crystal, symmetry, functional, result
Bi₃InLa, P2₁/m, r2SCAN+rVV10, real relative permittivity (n² − k²) at 633 nm -2.1; dielectric loss factor ε″ at 633 nm wavelength 29
BiAg₃Mg₄, R3̄m, DFT (r2SCAN), "absorption cross section per particle volume (C_abs/V) for a small sphere immersed in water, 400 to 700 nm 14 μm²/μm³; absorption cross section per particle volume (C_abs/V) for a small sphere immersed in water, 700 to 1350 nm 4.2 μm²/μm³"
Ta2NiIr, I4/mmm, DFT (r2SCAN), bulk modulus K 258 GPa
PdRh₃V₂, Cmmm, DFT (r2SCAN), d(log moment)/d(log volume) 4.17; bulk modulus of elasticity 240 GPa
CuYBaTeSe₂, Cmcm, r2SCAN+rVV10, me* along a 0.33 mₑ; me*[001] 0.93 mₑ; electron mass parallel to the b-axis 1.3 mₑ
VCoTlCl₆, C2, r2SCAN+U+rVV10, antiferromagnetic transition temperature 6.8 K; MFA critical temperature Tc 17 K; ΘCW -14 K; energy span of the magnon dispersion 4.5 meV; speed of the fastest magnons 1.4 km s⁻¹; minimum spin-wave velocity 0.60 km s⁻¹
Ir₂Sr₃C, C2/c, DFT (r2SCAN), "absorption cross section per particle volume (C_abs/V) for a small sphere immersed in water, 400 to 700 nm 16 μm²/μm³; absorption cross section per particle volume (C_abs/V) for a small sphere immersed in water, 700 to 1350 nm 6.8 μm²/μm³"
Al₈ScCa₃, R3m, DFT (r2SCAN), ε2 at 0.5 eV excluding the intraband (Drude) term 87; ε2 at 0.75 eV excluding the intraband (Drude) term 45; ε2 at 1 eV excluding the intraband (Drude) term 28; ε2 at 1.25 eV excluding the intraband (Drude) term 21; ε2 at 1.5 eV excluding the intraband (Drude) term 17; ε2 at 2 eV excluding the intraband (Drude) term 21